Relaxed structures from a DFT study of Mg on Ti's site next to N on O's site in TiO2 (I41/amd)

They can include metastable forms, forms that only their symmetry keeps from distorting, and reference structures, such as a clean host or a free molecule. Many lattices were held, and may come from another functional. Learned potentials proposed many of the starting structures, and made any amorphous part.

A supercell with the defect (1 Mg, 1 N, 47 O and 23 Ti atoms, net moment 1 μB), relaxed in r2SCAN:
72
Lattice="0 0 -9.5809 7.5551 -7.5551 0 -9.4438 -1.8888 4.7904" pbc="T T T"
Mg 3.764 -4.616 -8.393
Ti 0.034 -0.948 -8.371
O 1.847 -4.78 -7.958
O -1.869 -1.034 -7.911
O -0.022 -4.681 -6.377
O 0.035 -0.937 -6.366
O 3.772 -4.748 -6.312
O -3.77 -0.982 -6.274
Ti -1.858 -4.741 -5.988
Ti 1.928 -4.684 -6.029
Ti 1.82 -8.436 -5.944
Ti -1.801 -0.992 -5.942
O 5.697 -6.653 -5.598
O -1.928 -6.608 -5.581
O 1.839 -6.573 -5.606
O -5.701 -2.763 -5.597
O 1.925 -2.802 -5.592
O -1.879 -2.847 -5.544
O -1.884 -8.518 -4.011
O 1.879 -8.448 -4
O -1.924 -4.73 -3.976
O 1.841 -4.686 -4.006
O -5.644 -4.593 -4.028
O -1.853 -0.953 -3.974
Ti -1.956 -6.618 -3.586
Ti 1.801 -6.571 -3.632
Ti 5.71 -6.631 -3.616
Ti -1.881 -2.852 -3.57
Ti -5.65 -2.812 -3.589
Ti 1.904 -2.832 -3.594
O 3.778 -6.542 -3.328
O -3.764 -6.747 -3.184
O -0.026 -6.618 -3.203
O -7.541 -2.802 -3.157
O -3.765 -2.805 -3.171
O -0.013 -2.845 -3.161
O 5.664 -6.564 -1.671
O 1.877 -6.529 -1.666
O -1.882 -6.612 -1.604
O -1.912 -2.766 -1.566
O 1.881 -2.773 -1.607
O -5.622 -2.741 -1.575
Ti 3.747 -6.293 -1.454
Ti -3.838 -6.724 -1.277
Ti -0.039 -6.589 -1.213
Ti -3.765 -3.056 -1.209
Ti -7.508 -2.811 -1.177
Ti 0.007 -2.829 -1.188
O -3.774 -4.788 -0.878
O 0.029 -8.475 -0.785
O -0.025 -4.705 -0.79
O 3.77 -4.628 -0.835
O -0.03 -0.934 -0.78
O 3.766 -8.121 -0.537
N 3.81 -7.123 0.404
O -3.775 -2.916 0.718
O -3.735 -6.625 0.768
O 0.001 -6.609 0.782
O -7.548 -2.817 0.791
O 0.043 -2.823 0.796
Ti 0.005 -8.48 1.191
Ti 0.046 -4.722 1.213
Ti -3.765 -4.824 1.251
Ti -3.769 -1.205 1.467
O -1.867 -8.517 1.589
O -5.673 -4.731 1.588
O -1.897 -4.734 1.62
O 1.894 -8.53 1.657
O -0.03 -8.459 3.197
O -3.789 -4.668 3.165
Ti -1.909 -8.503 3.598
Ti -5.682 -4.617 3.621

A supercell with the defect (1 Mg, 1 N, 47 O and 23 Ti atoms, net moment 1 μB), relaxed in HSE06:
72
Lattice="0 0 -9.5809 7.5551 -7.5551 0 -9.4438 -1.8888 4.7904" pbc="T T T"
Mg 3.765 -4.591 -8.389
Ti 0.033 -0.949 -8.374
O 1.837 -4.766 -7.941
O -1.869 -1.039 -7.902
O -0.028 -4.689 -6.382
O 0.032 -0.934 -6.375
O 3.773 -4.747 -6.309
O -3.77 -0.985 -6.296
Ti 1.819 -8.433 -5.953
Ti -1.853 -4.742 -5.985
Ti 1.931 -4.687 -6.022
Ti -1.803 -0.994 -5.946
O 5.694 -6.655 -5.587
O -1.928 -6.607 -5.57
O 1.844 -6.573 -5.596
O -5.704 -2.755 -5.598
O 1.918 -2.803 -5.582
O -1.875 -2.846 -5.537
O -1.89 -8.518 -4.022
O 1.881 -8.446 -4.011
O -1.916 -4.73 -3.986
O 1.842 -4.685 -4.012
O -5.653 -4.574 -4.049
O -1.857 -0.954 -3.982
Ti -1.95 -6.617 -3.582
Ti 1.804 -6.574 -3.628
Ti 5.712 -6.633 -3.61
Ti -1.879 -2.852 -3.571
Ti -5.653 -2.807 -3.593
Ti 1.902 -2.834 -3.596
O 3.781 -6.537 -3.309
O -3.752 -6.73 -3.165
O -0.021 -6.618 -3.193
O -7.546 -2.796 -3.151
O -3.765 -2.817 -3.167
O -0.015 -2.842 -3.151
O 5.668 -6.559 -1.68
O 1.881 -6.522 -1.676
O -1.872 -6.62 -1.608
O -5.625 -2.765 -1.59
O -1.913 -2.786 -1.577
O 1.878 -2.773 -1.617
Ti 3.748 -6.28 -1.447
Ti -3.841 -6.734 -1.272
Ti -0.038 -6.588 -1.21
Ti -3.767 -3.085 -1.222
Ti -7.512 -2.812 -1.178
Ti 0.003 -2.828 -1.188
O -3.771 -4.8 -0.874
O 0.039 -8.477 -0.776
O -0.019 -4.705 -0.778
O 3.771 -4.62 -0.838
O -0.03 -0.935 -0.773
O 3.769 -8.106 -0.531
N 3.808 -7.126 0.4
O -3.774 -2.916 0.699
O -3.738 -6.625 0.768
O 0.004 -6.609 0.774
O -7.552 -2.816 0.78
O 0.039 -2.821 0.786
Ti 0.004 -8.483 1.188
Ti 0.048 -4.724 1.214
Ti -3.761 -4.827 1.256
Ti -3.769 -1.207 1.455
O -1.866 -8.518 1.596
O -5.677 -4.723 1.593
O -1.899 -4.736 1.629
O 1.893 -8.535 1.664
O -0.03 -8.453 3.188
O -3.792 -4.667 3.153
Ti -1.907 -8.499 3.6
Ti -5.689 -4.604 3.609

A supercell with the defect (1 Mg, 1 N, 47 O and 23 Ti atoms, net moment 1 μB), relaxed in PBEsol:
72
Lattice="0 0 -9.5809 7.5551 -7.5551 0 -9.4438 -1.8888 4.7904" pbc="T T T"
Mg 3.763 -4.574 -8.327
Ti 0.03 -0.958 -8.35
O 1.845 -4.803 -7.92
O -1.873 -1.039 -7.893
O -0.024 -4.686 -6.348
O 3.773 -4.733 -6.261
O -3.771 -0.983 -6.256
O 0.03 -0.95 -6.344
Ti -1.861 -4.756 -5.961
Ti 1.919 -4.695 -5.99
Ti 1.815 -8.443 -5.929
Ti -1.801 -1 -5.919
O 5.694 -6.662 -5.577
O -1.922 -6.623 -5.552
O 1.837 -6.583 -5.582
O -5.692 -2.771 -5.588
O 1.904 -2.813 -5.56
O -1.892 -2.862 -5.521
O -1.886 -8.531 -3.989
O 1.882 -8.461 -3.985
O -1.921 -4.747 -3.951
O 1.832 -4.699 -3.977
O -5.645 -4.58 -4.01
O -1.851 -0.973 -3.955
Ti 5.701 -6.656 -3.601
Ti -1.958 -6.638 -3.557
Ti 1.802 -6.582 -3.607
Ti -5.651 -2.808 -3.557
Ti 1.903 -2.84 -3.567
Ti -1.879 -2.876 -3.546
O 3.779 -6.556 -3.328
O -0.027 -6.642 -3.177
O -3.764 -6.764 -3.147
O -0.009 -2.852 -3.137
O -7.545 -2.804 -3.135
O -3.763 -2.813 -3.134
O 5.668 -6.554 -1.655
O -1.88 -6.611 -1.577
O 1.876 -6.537 -1.647
O -5.634 -2.781 -1.556
O 1.883 -2.78 -1.58
O -1.901 -2.808 -1.543
Ti 3.752 -6.287 -1.448
Ti -3.83 -6.711 -1.233
Ti -0.034 -6.6 -1.19
Ti -3.76 -3.019 -1.175
Ti -7.512 -2.825 -1.153
Ti 0.011 -2.844 -1.162
O 0.028 -8.488 -0.763
O -3.769 -4.779 -0.825
O -0.014 -4.718 -0.76
O 3.764 -4.651 -0.768
O -0.043 -0.947 -0.756
O -3.77 -0.778 -0.772
N 3.808 -7.394 0.185
O -3.721 -6.648 0.793
O -0.001 -6.62 0.805
O -3.783 -2.953 0.787
O -7.527 -2.829 0.817
O 0.045 -2.836 0.821
Ti 0.001 -8.489 1.212
Ti 0.045 -4.735 1.242
Ti -3.763 -4.853 1.278
Ti -3.771 -1.257 1.501
O -1.865 -8.544 1.611
O -5.674 -4.775 1.622
O 1.899 -8.524 1.671
O -1.894 -4.757 1.65
O -0.028 -8.472 3.216
O -3.79 -4.695 3.199
Ti -1.913 -8.515 3.615
Ti -5.679 -4.619 3.642

A supercell with the defect (1 Mg, 1 N, 47 O and 23 Ti atoms, net moment 1 μB), relaxed in RPBE:
72
Lattice="0 0 -9.5809 7.5551 -7.5551 0 -9.4438 -1.8888 4.7904" pbc="T T T"
Mg 3.762 -4.667 -8.41
Ti 0.039 -0.946 -8.369
O 1.851 -4.807 -7.973
O -1.865 -1.024 -7.919
O -0.018 -4.661 -6.367
O 0.041 -0.947 -6.354
O 3.772 -4.763 -6.31
O -3.77 -0.966 -6.253
Ti -1.858 -4.743 -5.991
Ti 1.928 -4.68 -6.032
Ti 1.818 -8.433 -5.936
Ti -1.792 -0.994 -5.939
O 5.711 -6.653 -5.609
O -1.928 -6.608 -5.594
O 1.823 -6.573 -5.619
O -5.694 -2.77 -5.6
O -1.89 -2.848 -5.552
O 1.947 -2.801 -5.605
O -1.864 -8.521 -4.002
O 1.875 -8.45 -3.989
O -1.942 -4.731 -3.965
O 1.841 -4.685 -3.999
O -5.63 -4.615 -4.008
O -1.847 -0.953 -3.963
Ti -1.967 -6.617 -3.59
Ti 1.792 -6.572 -3.635
Ti 5.711 -6.63 -3.62
Ti -1.884 -2.853 -3.566
Ti -5.643 -2.825 -3.589
Ti 1.907 -2.83 -3.592
O 3.776 -6.547 -3.353
O -3.772 -6.791 -3.203
O -0.034 -6.615 -3.216
O -0.012 -2.854 -3.171
O -7.534 -2.813 -3.165
O -3.764 -2.789 -3.174
O 5.661 -6.568 -1.664
O 1.87 -6.542 -1.659
O -1.891 -6.59 -1.6
O 1.882 -2.764 -1.596
O -5.617 -2.703 -1.56
O -1.913 -2.745 -1.552
Ti 3.744 -6.302 -1.472
Ti -3.839 -6.723 -1.28
Ti -0.044 -6.59 -1.217
Ti -3.764 -3.035 -1.196
Ti -7.497 -2.809 -1.176
Ti 0.007 -2.83 -1.191
O -3.788 -4.777 -0.895
O 3.762 -4.634 -0.851
O 0.014 -8.471 -0.798
O -0.026 -4.703 -0.802
O -0.038 -0.935 -0.789
O 3.77 -8.124 -0.551
N 3.809 -7.124 0.399
O -3.773 -2.909 0.737
O -3.732 -6.621 0.77
O -0.009 -6.608 0.789
O -7.546 -2.816 0.801
O 0.052 -2.824 0.805
Ti 0.006 -8.475 1.192
Ti 0.048 -4.719 1.211
Ti -3.767 -4.82 1.253
Ti -3.768 -1.192 1.485
O -1.867 -8.516 1.581
O 1.894 -8.517 1.647
O -5.671 -4.733 1.581
O -1.895 -4.731 1.609
O -0.03 -8.47 3.206
O -3.788 -4.67 3.176
Ti -1.911 -8.51 3.597
Ti -5.679 -4.622 3.629
